DFT results

| compound | symmetry | functional | volumetric mass density [g/cm3] | ΔE vs. competing phases [meV atom⁻¹] | atomisation energy per atom [eV/atom] | DOS at E_F [per eV per atom] |
|---|---|---|---|---|---|---|
| hafnium niobium carbide HfNb2C3 | P4/nmm | DFT-r2SCAN | 9.52 | 18 | 7.79 | 0.30 |